Simulation summary

We ran DD-r2SCAN on Rh on Ga's site in zinc-blende GaAs (space group F-43m) (in its lowest form at each charge) and found that its isotropic elastic dipole in charge state -1 with the Fermi level at the VBM (positive for lattice expansion) is -0.2 eV.
When a germanium atom occupying a zinc lattice site (Ge$_\text{Zn}$) in cubic zinc telluride (minimum-energy configuration at every charge state) is calculated with HSE06 (remark: not checked against measurements), the isotropic elastic dipole in charge state +2 with the Fermi level at the VBM (positive for lattice expansion) is 4.4 eV.
When Pb on Zn's site in zinc-blende ZnSe (space group F-43m) (in its lowest form at each charge) is calculated with HSE06 (remark: not checked against measurements), the elastic dipole P at charge 0, with P$_{ij}$ = P δ$_{ij}$ (positive for expansion of the host) is 10.3 eV.
When Re on Ta's site in rock-salt TaC (space group Fm-3m) is calculated with PBEsol (remark: not checked against measurements), the triply degenerate eigenvalue of the elastic dipole tensor (> 0 for dilatation of the crystal) is -4.3 eV.
We ran PBEsol on palladium at an interstitial site (Pd$_\text{i}$) in cubic indium(III) phosphide (space group No. 216) (in the lowest-energy configuration along its migration path) (remark: the same calculation in r2SCAN missed its lab check) and found that its elastic dipole P at charge 0, with P$_{ij}$ = P δ$_{ij}$ (positive for expansion of the host) is 3.1 eV.
We ran DD-r2SCAN on a substitutional molybdenum dopant (Mo$_\text{C}$) in carbon (space group No. 227) (minimum-energy configuration at every charge state) and found that its elastic dipole P at charge 0, with P$_{ij}$ = P δ$_{ij}$ (positive for expansion of the host) is 41.9 eV.
When interstitial Cl in zinc-blende GaP (space group F-43m) (in the lowest form on its migration path) is calculated with r2SCAN (remark: a rival form or path lies close; not checked against measurements), the isotropic elastic dipole in charge state -1 with the Fermi level at the VBM (positive for lattice expansion) is 14.2 eV.
We ran DD-r2SCAN on Be on Ga's site next to Te on Sb's site in zinc-blende GaSb (space group F-43m) (in its lowest form at each charge) (remark: not checked against measurements) and found that its elastic dipole P at charge 0, with P$_{ij}$ = P δ$_{ij}$ (positive for expansion of the host) is -3.9 eV.
When a substitutional mercury dopant (Hg$_\text{Ge}$) in diamond-cubic germanium (minimum-energy configuration at every charge state) is calculated with HSE06, the isotropic elastic dipole in charge state -2 with the Fermi level at the VBM (positive for lattice expansion) is 5.7 eV.
We ran PBEsol on titanium at an interstitial site (Ti$_\text{i}$) in fluorite calcium fluoride (in the lowest-energy configuration along its migration path) (remark: the supercell may bias an open shell's anisotropy; not checked against measurements) and found that its isotropic elastic dipole in charge state +2 with the Fermi level at the VBM (positive for lattice expansion) is 9.0 eV.
When Cd on Co's site in Co (space group Fm-3m) is calculated with PBEsol (remark: the same calculation in RPBE missed its lab check), the triply degenerate eigenvalue of the elastic dipole tensor (> 0 for dilatation of the crystal) is 11.6 eV.